First-principles data

With RPBE on r2SCAN+rVV10 geometries, we obtain for an MFM capacitor at V = 0 (film: Pca21 HfO2 (111), both electrodes: Ru (0001)) (8-cation-layer monodomain film, sharp interfaces, hcp Ru electrodes strained to the film lattice, P referenced to cubic fluorite) (remark: the same calculation in r2SCAN+rVV10 missed its lab check; includes any change in the interface's bonding) a change in the electron barrier on polarization switching (pointing away from the electrode minus toward it) of -0.22 eV.